Calculated properties

Q: What does DFT (r2SCAN) give for SmSbO<sub>4</sub> (P2<sub>1</sub>/c, no. 14)?
A: The O 2p orbital occupancy per atom is 5.0 and the O 2p-band center vs. VBM (occupied states) is -1.86 eV.